DFT results

[rev-vdW-DF2] loss of one H atom from adsorbed CH₃CH₂CH to the surface, forming CH₃CH₂C* and H*, on Si-terminated TiSi₂ (C54) (111) (remark: not checked against measurements): reaction energy (each species adsorbed separately) = 0.08 eV
[r2SCAN+rVV10//rev-vdW-DF2] reaction Ru(CO)₄* + O* → Ru(CO)₃* + CO₂* on the Ru(0001) surface (remark: this method puts whole depositions too far uphill): reaction energy (each species adsorbed separately) = 0.99 eV